First-principles data

- Al7 Ga1 N8 (space group Cm), Y at the Ga position, an ordered alloy: DD-RSH-CAM emission bandwidth at 300 K for electron capture by a center of charge +1 0.61 eV
- amorphous InGaZnO4, O atom (bonded to 1 In, 2 Ga and 1 Zn; 3.75 Å from the defect) at interstitial H (charge -1; as a hydroxyl; nearest metals Ga at 2.3 Å, Ga at 2.4 Å, Zn at 2.4 Å, In at 2.6 Å and Zn at 2.7 Å): HSE06 on r2SCAN geometries (remark: such values missed their lab check; a learned potential made the glass; it may ionize in a larger cell; metals trap two of the electrons, and in HSE06 such forms are almost never as stable as charge +1; includes a lasting rearrangement of the glass) NQCC C_Q for ¹⁷O 4.05 MHz
- Si, substitutional Ba impurity: r²SCAN (remark: this charge state isn't settled) d_min(Ba–Si), q = +2 3.04 angstrom, Ba off-site displacement, q = +2 0.88 angstrom
- Hg3 Zr1 (space group Pm-3m), r2SCAN structure: PBEsol (remark: the lattice has imaginary phonons at 295 K in one or more functionals) mean Fermi velocity v_F 5.01 ×10⁵ m/s
- reaction HF + SiH(GeH3)(SiH3)2 → SiHF(SiH3)2 + GeH4 in aqueous solution, undissociated molecules at 1 mol/L in pure water, no explicit solvent: LC-ωPBE-D3(BJ)/SMD//B3LYP-D4 (remark: checked against only a few measurements; the continuum hydrates HF too weakly) ΔG_rxn at 25 °C -66.4 kJ mol⁻¹
- surface reaction SiF_ads → F_ads + Si_ads on the Si termination of IrSi(011) (unit cell with b < a < c): rev-vdW-DF2 F-Si bond length in the transition state (breaking bond) 1.75 angstrom, magnitude of the TS imaginary frequency with the slab atoms held fixed 111 cm⁻¹, net Bader charge of the adsorbate at the transition state 0.41 e, ΔZPE‡ (forward) -0.03 eV
- a vacancy of O at the 180° domain wall on (010) in polar orthorhombic (Pca21) HfO2, with the tetragonal pattern reversed and the polar layers in register, which is locally Pbca, charge +1, defect at (0.25, 0.75, 0.25) of the non-polar parent's cell, 3-fold O site, one defect per 53 Å² of wall, wall moving with oxygen crossing the cation plane: LDA on r2SCAN+rVV10 geometries (remark: not checked against measurements) energy barrier for moving the defect-free domain wall over the same wall area 0.840 eV
- CF3C(O)O(ads) → CF2C(O)O(ads) + F(ads) on the Rh(211) surface: RPBE//rev-vdW-DF2 energy barrier for the surface reaction from the adsorbed initial state 1.63 eV
- Cd1 S1 (space group P6_3mc), P solute atom at an S lattice site near the I2 SF on (0001), charge -1: HSE06 on r2SCAN geometries (remark: not checked against measurements) dopant segregation energy at the site closest to the fault plane, taken from the side of the polar fault with the lower dopant energy, negative values meaning segregation is favored 0.025 eV, dopant segregation energy at the most favorable site near the fault, taken from the side of the polar fault with the lower dopant energy, negative values meaning segregation is favored -0.004 eV
- the gas-phase dissociative electron attachment e⁻ + BCl2I → BClI⁻ + Cl: B2GP-PLYP-D3(BJ)//ωB97X-D3(BJ) (remark: not checked against measurements) thermodynamic threshold energy at 0 K 3.39 eV
- Si4O5N2 glass, one HF molecule, at one cell's bottleneck, in a ring of 6 Si, 3 N and 3 O atoms, centred 2.16 Å from the nearest atom of the undisturbed glass, closest contact H to N 1.48 Å, at the transition state: r2SCAN+rVV10 (remark: a learned potential made the glass; for the intact gas, which may also react with the glass) maximum guest harmonic frequency in the frozen-host approximation 2690 cm⁻¹, ω_harm of the guest (2nd highest mode, fixed host) 1070 cm⁻¹, 3rd highest harmonic frequency of the guest (host atoms fixed) 1020 cm⁻¹, 4th highest guest harmonic frequency in the frozen-host approximation 410 cm⁻¹, 5th highest guest harmonic frequency in the frozen-host approximation 230 cm⁻¹
- titanium-doped Hf0.5Zr0.5O2, monoclinic P21/c polymorph, 6.25% cation-site doping, clamped to the polar phase's (001) plane at -1% biaxial strain, in its own lowest orientation, one quasi-random Hf15Zr15Ti2O64 cell: PBEsol (remark: not checked against measurements) average clamped static dielectric constant 20.0, static κ normal to the film at fixed strain, long axis out-of-plane, 2-fold axis in-plane 16.5, orientationally averaged ε_∞ 5.30, smallest principal value of ε_r^S (static) 16.1, intermediate principal low-frequency dielectric constant at constant strain, ionic plus electronic 21.5, largest principal static dielectric constant at fixed strain 22.6